First-principles data

Co₆Si₂B (P6̄2m, #189), tungsten dissolved at low concentration
functional: r2SCAN meta-GGA
heat of solution of W: 0.73 eV
heat of solution of W at saturation: 1.22 eV
change of volume by one atom of W: 5.9 Å³